Calculated properties

CdSnPAs [#160]
functional: PBEsol
density of states within about 0.2 eV of the Fermi level: 0.236 states/eV per atom
mean Fermi velocity: 3.769 10⁵ m/s

CsCl-type cesium auride [#221]
functional: PET-OMAD-S (machine-learned potential)
energy of formation: -0.17 eV/atom

ordered Ge₀.₂₅Si₀.₇₅ [#12]
functional: PET-MAD-S 1.6 (machine-learned potential)
shear modulus (Hill average): 52.22 GPa
Young's modulus (Hill average): 129.5 GPa
Poisson's ratio (Hill average): 0.239
Vickers hardness (empirical estimate): 7.886 GPa
longitudinal speed of sound in a polycrystal: 6.971 km/s
transverse speed of sound in a polycrystal: 4.080 km/s

ordered Hf₀.₂₅Ti₀.₇₅O₂ [#65]
functional: PBEsol+U
calculated widest gap near the Fermi level: 2.365 eV
calculated gap between filled and empty levels: 2.365 eV

SrSnS₃ [#62]
functional: PBEsol
volume: 22.2 Å³/atom

MnFePdSi, slab cut parallel to the (110) plane, about 8 Å thick
functional: PBEsol
lattice constant a: 4.108 Å
lattice constant b: 5.809 Å
mean distance to the nearest neighbour: 2.427 Å
height between the outermost atoms: 6.451 Å

YScN₂ [#129], (100) facet, 8.4 Å film
functional: PBE
electron affinity: 2.77 eV

Co3NiFe8 [Pm-3m], As substituting for Fe, 1 in 16
functional: r²SCAN
density of states within about 0.4 eV of the Fermi level: 0.513 states/eV per atom
spin polarisation near the Fermi level: -48.67 %
net spin moment of the cell: 53.67 μB
largest spin moment on one atom: 3.004 μB

CdZnSnGeO6 [R3]
functional: MACE-MPA-0 (machine-learned potential)
remark: doubtful: the cell and its end members may not have kept one structure
energy of mixing from CdZnSn2O6 and CdZnGe2O6 in the R3 structure: 7.808 meV/atom

ordered CdS₀.₅Se₀.₅ [#160], Br_S, under +0.5% of biaxial strain in the (0001) plane ({111} on the underlying cubic axes), 1 in 7
functional: PBEsol
lattice constant a: 4.233 Å
lattice constant c: 20.93 Å
mean distance from the doped site to its 4 nearest neighbours: 2.862 Å
change in volume per atom: 1.708 %

ordered GaP₀.₇₅As₀.₂₅ [#156], Ge_As, 1 in 4
functional: HSE06
remark: doubtful
net spin moment of the cell: 0.000 μB
largest spin moment on one atom: 0.000 μB

RuCo₂NiSi₈ [#47]
functional: PET-OMat-S (machine-learned potential)
energy of formation: -0.39 eV/atom

ordered Ta₀.₂₅Nb₀.₇₅N [#187], O_N (next to 3 Nb and 3 Ta), 1 in 16
functional: WC
remark: doubtful: it includes the strain energy of another functional's geometry
substitution energy: -0.27 eV

ordered Ge₀.₅Si₀.₅O₂ [#14], (001) facet, 4.7 Å film
functional: PBE
mean distance to the nearest neighbour: 1.739 Å
distance between the film's outermost nuclei: 3.888 Å
shortest distance between two atoms: 1.682 Å

In₂Ga₃AlP₆ [#8]
functional: PW91
calculated widest gap near the Fermi level: 1.145 eV
calculated gap between filled and empty levels: 1.145 eV

SrCu4As2 [R-3m], neutral Sr vacancy, 28-atom cell, from the pure elements
functional: r²SCAN
defect formation energy: 2.93 eV